DFT results

With GGA-PBEsol, we obtain for As substituting for Te (site 3 of 3) in a sheet of HfZr2Se3Te3 (1 in 9) a work function of 5.2 eV.
With HSE, we obtain for the (101) surface of Hf2MnB2 (P4/mbm) (8.7 Å film) a computed band gap of 0.0 eV.